Computed values

r2SCAN meta-GGA run on cubic SrAu4Sb in F-43m, No. 216 finished: reflectivity for light of wavelength 450 nm = 56 %, reflectivity for light of wavelength 550 nm = 46 %, reflectivity for light of wavelength 633 nm = 56 %, reflectivity for light of wavelength 650 nm = 56 %
r²SCAN+U run on Rb2NaTiF6 in Immm finished: total magnetic moment per atom = 0.10 μB/atom